Simulation summary

Σ39 (752)[-111] symmetric tilt grain boundary in bcc Mo
functional: RPBE
remark: the same calculation in r2SCAN missed its lab check
γGB: 1.880 J m-2

Σ21 (111) twist grain boundary in fcc Rh
functional: RPBE
remark: the same calculation in r2SCAN missed its lab check
γGB: 0.608 J m-2